## In4GaP3As2 (space group R3m)
GGA-PBEsol results
E_form: -0.20 eV atom⁻¹

## L10 TiGa (space group P4/mmm)
PET-MAD-S 1.6 (machine-learned potential) results
E_form: -0.54 eV atom⁻¹

## YScGaAl3N6 (space group C2)
DFT-LDA results
E_form: -1.44 eV atom⁻¹

## BaSrHfTiO6 (space group Pmm2)
r2SCAN+D3(BJ) results
E_form: -3.57 eV atom⁻¹

## Al5N3As2 (space group I-4m2)
SevenNet-0 (machine-learned potential) results
remark: doubtful: it relaxed to a cell whose proportions differ from the given one's by over 8%
E_form: -0.78 eV atom⁻¹

## HfNiGeSi (space group Pmn21)
MACE-MPA-0 (machine-learned potential) results
E_form: -0.43 eV atom⁻¹

## YVS6 (space group Pm)
rVV10 results
remark: doubtful: it includes the strain energy of another functional's geometry
E_form: -0.99 eV atom⁻¹

## Ti8CN3 (space group C222)
MACE-MPA-0 (machine-learned potential) results
E_form: -1.16 eV atom⁻¹

## Nb4NiSn (space group P4/mcc)
SevenNet-0 (machine-learned potential) results
E_form: -0.04 eV atom⁻¹

## MgZnSSe (space group P3m1)
SevenNet-0 (machine-learned potential) results
E_form: -1.03 eV atom⁻¹

## Ni3Cu3Sn2 (space group P-6m2)
PET-OMat-S (machine-learned potential) results
E_form: -0.09 eV atom⁻¹

## Mo3Se5Te (space group Cm)
r2SCAN+D3(BJ) results
E_form: -0.67 eV atom⁻¹